Simulation summary

| compound | space group | case | method | remark | result |
|---|---|---|---|---|---|
| MoP$_{4}$TaW$_{2}$ | P3m1 | - | HISS | - | density of states within about 0.2 eV of the Fermi level 0.290 states/eV per atom |
| AlAsIn$_{3}$P$_{3}$ | Amm2 | -1.2% equibiaxial strain in (010) | r2SCAN+D3(BJ)-ATM | - | static dielectric constant 12 |
| Mo$_{4}$NbTa | P$\bar{3}$m1 | - | HSE06 | - | formation energy -0.1 eV/atom |
| Br$_{2}$Cl$_{2}$Li$_{2}$Zn | Cmm2 | - | PET-OMAD-S+D3(BJ) (machine-learned potential) | - | transverse speed of sound in a polycrystal 1.580 km/s; elastic Debye temperature 185.8 K |
| SrSnSeO6 | P312 | - | r2SCAN | - | formation energy -1.7 eV/atom |
| Si$_{7}$Sn | P$\bar{4}$m2 | -1.2% equibiaxial strain in (001) | PBEsol | doubtful: the gap is so narrow that the bands may be crossed or inverted | computed band gap 0.1 eV |
| In2Al3As4Sb | Cm | - | PBEsol | - | longitudinal speed of sound in a polycrystal 4.697 km/s; transverse speed of sound in a polycrystal 2.597 km/s; elastic Debye temperature 291.0 K |
| Ba2ZnGe | Fm-3m | on the lattice of Ba2ZnSn | r2SCAN | - | lowest optical phonon at the zone centre (negative if imaginary) 52.45 cm⁻¹ |
| VSeBr | P21/m | at 2 GPa | rVV10 | doubtful: it relaxed to a cell whose proportions differ from the given one's by over 8% | volume 21 Å³/atom |
| sanmartinite (O$_{4}$WZn) | - | +2% strain along the [010] axis, no transverse cell relaxation | HSE06 | - | mean distance to the nearest neighbour 1.863 Å; shortest distance from O to its first shell of neighbours 1.780 Å; longest distance from O to its first shell of neighbours 2.154 Å |
| Ag$_{2}$Au$_{3}$ | C2/m | - | MGGAC | - | computed band gap 0.0 eV |
| AuBaSn | P6$_{3}$/mmc | +1.5% equibiaxial strain in (11$\bar{2}$0) | r2SCAN+SOC | - | density of states within about 0.2 eV of the Fermi level 0.909 states/eV per atom; energy relative to the unstrained cell 2.335 meV/atom; mean in-plane stress, positive in tension 0.774 GPa |
| spinel Ga$_{2}$O$_{4}$Zn | - | - | r2SCAN | - | lowest optical phonon at the zone centre (negative if imaginary) 133.6 cm⁻¹ |
| Ge$_{2}$LaRu$_{2}$Sr | P4mm | - | MS0 | - | density of states within about 0.2 eV of the Fermi level 0.668 states/eV per atom |
| BaAu3B2 | P6/mmm | - | r2SCAN+SOC | - | volume 17 Å³/atom |
| As$_{4}$GeHfSn$_{2}$ | Cm | - | HSE06 | - | volume 29 Å³/atom |